SnO2 (space group P42/mnm) with 2.08% of the Sn atoms replaced by P (5.7×10²⁰ cm⁻³), periodic array of neutral dopants, at the undoped r2SCAN lattice, no spin-orbit coupling by DFT (r2SCAN) (remark: not checked against measurements) → dopant scattering potential for electrons (rms matrix element times cell volume, between states 0.57 Å⁻¹ apart and 1.07 eV from the band edge) 36 eV Å³
MgZnO2 (Pmc21) with Nb on 6.25% of the Mg sites (1.3×10²¹ cm⁻³), ordered alloy, periodic array of neutral dopants, at the undoped r2SCAN lattice, no spin-orbit coupling by DFT (r2SCAN) (remark: not checked against measurements) → dopant scattering potential for electrons (rms matrix element times cell volume, between states 0.74 Å⁻¹ apart and 1.26 eV from the band edge) 48 eV Å³
ZnSe (F-43m) at 6.25% I occupancy of the Se site (1.4×10²¹ I atoms per cm³), periodic array of neutral dopants, at the undoped r2SCAN lattice, no spin-orbit coupling by TASK on r²SCAN geometries (remark: not checked against measurements) → dopant scattering potential for electrons (rms matrix element times cell volume, between states 1.11 Å⁻¹ apart and 1.25 eV from the band edge) 33 eV Å³
I_S-doped wurtzite CdS (P63mc, 1.39% of S sites, 2.8×10²⁰ cm⁻³), periodic array of neutral dopants, at the undoped r2SCAN+rVV10 lattice, no spin-orbit coupling by LAK on r²SCAN geometries (remark: not checked against measurements) → dopant scattering potential for electrons (rms matrix element times cell volume, between states 0.31 Å⁻¹ apart and 0.46 eV from the band edge) 130 eV Å³
AlN (space group P63mc) doped with 1.3×10²¹ cm⁻³ As (2.78% of the N sublattice), periodic array of neutral dopants, at the undoped r2SCAN lattice, no spin-orbit coupling by HSE06 on r²SCAN geometries (remark: not checked against measurements) → dopant scattering potential for electrons (rms matrix element times cell volume, between states 0.63 Å⁻¹ apart and 0.80 eV from the band edge) 68 eV Å³
rutile GeO2 (P42/mnm) with Hf on 4.17% of the Ge sites (1.5×10²¹ cm⁻³), periodic array of neutral dopants, at the undoped r2SCAN lattice, no spin-orbit coupling by TASK on r²SCAN geometries (remark: not checked against measurements) → dopant scattering potential for electrons (rms matrix element times cell volume, between states 0.73 Å⁻¹ apart and 1.54 eV from the band edge) 31 eV Å³
Br_S-doped wurtzite CdS (P63mc, 2.78% of S sites, 5.5×10²⁰ cm⁻³), periodic array of neutral dopants, at the undoped r2SCAN+rVV10 lattice, no spin-orbit coupling by DFT (r2SCAN) (remark: not checked against measurements) → dopant scattering potential for electrons (rms matrix element times cell volume, between states 0.47 Å⁻¹ apart and 0.85 eV from the band edge) 47 eV Å³
R3m InGaZnO4 with 11.1% of the Zn atoms replaced by Sr (1.4×10²¹ cm⁻³), crystal with Ga and Zn in separate layers, periodic array of neutral dopants, at the undoped r2SCAN lattice, no spin-orbit coupling by LAK on r²SCAN geometries (remark: not checked against measurements) → dopant scattering potential for electrons (rms matrix element times cell volume, between states 0.73 Å⁻¹ apart and 1.51 eV from the band edge) 20 eV Å³
BAs (F-43m) with Si on 3.12% of the B sites (1.1×10²¹ cm⁻³), periodic array of neutral dopants, at the undoped r2SCAN lattice, no spin-orbit coupling by TASK on r²SCAN geometries (remark: not checked against measurements) → dopant scattering potential for electrons (rms matrix element times cell volume, between states 0.66 Å⁻¹ apart and 0.01 eV from the band edge) 22 eV Å³
AlN (space group P63mc) doped with 1.3×10²¹ cm⁻³ Si (2.78% of the Al sublattice), periodic array of neutral dopants, at the undoped r2SCAN lattice, site symmetry m, no spin-orbit coupling by HSE06 on r²SCAN geometries (remark: not checked against measurements; another form is close in energy, and other methods may prefer it) → dopant scattering potential for electrons (rms matrix element times cell volume, between states 0.63 Å⁻¹ apart and 0.80 eV from the band edge) 44 eV Å³
Pmc2₁ MgZnO2 with an Nb-for-Zn substitution level of 3.12% (6.6×10²⁰ cm⁻³), ordered alloy, periodic array of neutral dopants, at the undoped r2SCAN lattice, no spin-orbit coupling by LAK on r²SCAN geometries (remark: not checked against measurements) → dopant scattering potential for electrons (rms matrix element times cell volume, between states 0.56 Å⁻¹ apart and 0.78 eV from the band edge) 63 eV Å³
Zn2SnO4 (P4122) with Ga replacing 6.25% of the Zn atoms, i.e. 1.5×10²¹ Ga atoms per cm³, periodic array of neutral dopants, site beside 6 O, at the undoped r2SCAN lattice, site symmetry 2, no spin-orbit coupling by HSE06 on r²SCAN geometries (remark: not checked against measurements; another form is close in energy, and other methods may prefer it) → dopant scattering potential for electrons (rms matrix element times cell volume, between states 0.81 Å⁻¹ apart and 1.69 eV from the band edge) 22 eV Å³
wurtzite CdSe (P63mc) with Br on 2.78% of the Se sites (4.9×10²⁰ cm⁻³), periodic array of neutral dopants, at the undoped r2SCAN+rVV10 lattice, no spin-orbit coupling by HSE06 on r²SCAN geometries (remark: not checked against measurements) → dopant scattering potential for electrons (rms matrix element times cell volume, between states 0.45 Å⁻¹ apart and 0.98 eV from the band edge) 38 eV Å³
P-4m2 InAlP2 doped with 3.4×10^20 cm^-3 S on P sites (1.56% substitution), ordered alloy, periodic array of neutral dopants, at the undoped r2SCAN lattice, no spin-orbit coupling by LAK on r²SCAN geometries (remark: not checked against measurements) → dopant scattering potential for electrons (rms matrix element times cell volume, between states 1.11 Å⁻¹ apart and 0.14 eV from the band edge) 100 eV Å³
ZnO (space group P63mc) doped with 2.6×10²¹ cm⁻³ Hf (6.25% of the Zn sublattice), periodic array of neutral dopants, at the undoped r2SCAN lattice, site symmetry 3m, no spin-orbit coupling by LAK on r²SCAN geometries (remark: not checked against measurements; another form is close in energy, and other methods may prefer it) → dopant scattering potential for electrons (rms matrix element times cell volume, between states 0.60 Å⁻¹ apart and 1.05 eV from the band edge) 40 eV Å³
Fd-3m Si_(1−x)Pb_x with x = 0.781% (3.9×10²⁰ substitutional Pb atoms per cm³), periodic array of neutral dopants, at the undoped r2SCAN lattice, no spin-orbit coupling by LAK on r²SCAN geometries (remark: not checked against measurements) → dopant scattering potential for electrons (rms matrix element times cell volume, between states 0.58 Å⁻¹ apart and 0.04 eV from the band edge) 30 eV Å³
S-doped AlP (F-43m, 3.8×10²⁰ cm⁻³, 1.56% of P sites substituted), periodic array of neutral dopants, at the undoped r2SCAN lattice, no spin-orbit coupling by TASK on r²SCAN geometries (remark: not checked against measurements) → dopant scattering potential for electrons (rms matrix element times cell volume, between states 1.15 Å⁻¹ apart and 0.00 eV from the band edge) 74 eV Å³
Si-doped InSb (F-43m, 9.0×10²⁰ cm⁻³, 6.25% of In sites substituted), periodic array of neutral dopants, at the undoped r2SCAN+rVV10 lattice, no spin-orbit coupling by LAK on r²SCAN geometries (remark: not checked against measurements) → dopant scattering potential for electrons (rms matrix element times cell volume, between states 0.96 Å⁻¹ apart and 0.72 eV from the band edge) 84 eV Å³
2H-stacked WSe2 (P63/mmc) in which oxygen substitutes for 2.08% of the selenium atoms (impurity density 6.7×10²⁰ cm⁻³), bulk layered crystal, periodic array of neutral dopants, at the undoped r2SCAN+rVV10 lattice, no spin-orbit coupling by LAK on r²SCAN+rVV10 geometries (remark: not checked against measurements) → dopant scattering potential for electrons (rms matrix element times cell volume, between states 0.64 Å⁻¹ apart and 0.01 eV from the band edge) 22 eV Å³
S-doped AlAs (F-43m, 6.8×10²⁰ cm⁻³, 3.12% of As sites substituted), periodic array of neutral dopants, at the undoped r2SCAN lattice, no spin-orbit coupling by TASK on r²SCAN geometries (remark: not checked against measurements) → dopant scattering potential for electrons (rms matrix element times cell volume, between states 1.11 Å⁻¹ apart and 0.00 eV from the band edge) 32 eV Å³
InGaZnO4 (R3m) with Ce on 6.25% of the Ga sites (7.7×10²⁰ cm⁻³), crystal with Ga and Zn in separate layers, periodic array of neutral dopants, at the undoped r2SCAN lattice, no spin-orbit coupling by DFT (r2SCAN) (remark: not checked against measurements; its carriers are neither clearly free nor bound) → dopant scattering potential for electrons (rms matrix element times cell volume, between states 0.60 Å⁻¹ apart and 1.09 eV from the band edge) 78 eV Å³
BP (F-43m) at 6.25% C occupancy of the B site (2.7×10²¹ C atoms per cm³), periodic array of neutral dopants, at the undoped r2SCAN lattice, no spin-orbit coupling by DFT (r2SCAN) (remark: not checked against measurements) → dopant scattering potential for electrons (rms matrix element times cell volume, between states 1.39 Å⁻¹ apart and 0.10 eV from the band edge) 62 eV Å³
GaAlAs2 (P-4m2) with Se on 3.12% of the As sites (6.8×10²⁰ cm⁻³), ordered alloy, periodic array of neutral dopants, at the undoped r2SCAN lattice, no spin-orbit coupling by LAK on r²SCAN geometries (remark: not checked against measurements) → dopant scattering potential for electrons (rms matrix element times cell volume, between states 1.11 Å⁻¹ apart and 0.00 eV from the band edge) 69 eV Å³
cubic SrTiO3 (Pm-3m) with W/(W+Ti) = 3.7% (6.2×10²⁰ cm⁻³), periodic array of neutral dopants, at the undoped r2SCAN lattice, no spin-orbit coupling by TASK on r²SCAN geometries (remark: not checked against measurements) → dopant scattering potential for electrons (rms matrix element times cell volume, between states 0.54 Å⁻¹ apart and 0.04 eV from the band edge) 98 eV Å³
2H-stacked WSe2 (P63/mmc) in which bromine substitutes for 1.56% of the selenium atoms (impurity density 5.0×10²⁰ cm⁻³), bulk layered crystal, periodic array of neutral dopants, at the undoped r2SCAN+rVV10 lattice, no spin-orbit coupling by LAK on r²SCAN+rVV10 geometries (remark: not checked against measurements) → dopant scattering potential for electrons (rms matrix element times cell volume, between states 1.10 Å⁻¹ apart and 0.02 eV from the band edge) 48 eV Å³
heavily La-doped ZnO (P6₃mc) at a doping level of 5.9×10²⁰ cm⁻³ (1.39% of Zn replaced), periodic array of neutral dopants, at the undoped r2SCAN lattice, no spin-orbit coupling by TASK on r²SCAN geometries (remark: not checked against measurements) → dopant scattering potential for electrons (rms matrix element times cell volume, between states 0.40 Å⁻¹ apart and 0.54 eV from the band edge) 61 eV Å³
MgZnO2 (Pmc21) with Mo on 3.12% of the Mg sites (6.6×10²⁰ cm⁻³), ordered alloy, periodic array of neutral dopants, at the undoped r2SCAN lattice, site symmetry 1, no spin-orbit coupling by DFT (r2SCAN) (remark: not checked against measurements; another form is close in energy, and other methods may prefer it) → dopant scattering potential for electrons (rms matrix element times cell volume, between states 0.56 Å⁻¹ apart and 0.78 eV from the band edge) 68 eV Å³
InSb (F-43m) with Te on 6.25% of the Sb sites (9.0×10²⁰ cm⁻³), periodic array of neutral dopants, at the undoped r2SCAN+rVV10 lattice, no spin-orbit coupling by TASK on r²SCAN geometries (remark: not checked against measurements) → dopant scattering potential for electrons (rms matrix element times cell volume, between states 0.96 Å⁻¹ apart and 0.72 eV from the band edge) 37 eV Å³
Ga_Cd-doped wurtzite CdS (P63mc, 1.39% of Cd sites, 2.8×10²⁰ cm⁻³), periodic array of neutral dopants, at the undoped r2SCAN+rVV10 lattice, no spin-orbit coupling by DFT (r2SCAN) (remark: not checked against measurements) → dopant scattering potential for electrons (rms matrix element times cell volume, between states 0.31 Å⁻¹ apart and 0.46 eV from the band edge) 190 eV Å³
BP (F-43m) at 3.12% O occupancy of the P site (1.3×10²¹ O atoms per cm³), periodic array of neutral dopants, at the undoped r2SCAN lattice, site symmetry 3m, no spin-orbit coupling by LAK on r²SCAN geometries (remark: not checked against measurements) → dopant scattering potential for electrons (rms matrix element times cell volume, between states 0.69 Å⁻¹ apart and 0.04 eV from the band edge) 94 eV Å³
Bi-doped GaSb (F-43m, 5.5×10²⁰ cm⁻³, 3.12% of Sb sites substituted), periodic array of neutral dopants, at the undoped r2SCAN+rVV10 lattice, no spin-orbit coupling by DFT (r2SCAN) (remark: not checked against measurements) → dopant scattering potential for electrons (rms matrix element times cell volume, between states 0.89 Å⁻¹ apart and 0.14 eV from the band edge) 21 eV Å³
As-doped diamond (Fd-3m) with [As] = 2.8×10²¹ cm⁻³ (1.56 at.% on C sites), periodic array of neutral dopants, at the undoped r2SCAN lattice, no spin-orbit coupling by HSE06 on r²SCAN geometries (remark: not checked against measurements) → dopant scattering potential for electrons (rms matrix element times cell volume, between states 0.88 Å⁻¹ apart and 0.00 eV from the band edge) 46 eV Å³